First-principles data

r2SCAN+rVV10 gives the (10-10) surface of LiCl (space group P63mc) an electron affinity χ from a semilocal functional of 1.30 eV and an ionisation energy I at the semilocal level of 7.94 eV.